Compound & Case & Theory & Remark & Defect transition level (+1/-1) above E$_{V}$ of In$_{0.5}$Ga$_{0.5}$As [eV] \\
\hline
arsenic vacancy with S added, close to the interface between Al$_{2}$O$_{3}$ and As-terminated In$_{0.5}$Ga$_{0.5}$As(001) & 1.1 Å into the In0.5Ga0.5As from interface 1, the upper As-terminated (001) face of In0.5Ga0.5As against Al2O3 & TASK & one site in one model; one charge is only metastable; includes a wider rearrangement of the stack; its depth differs with its charge; the same calculation in HSE06 missed its lab check & 1.30 \\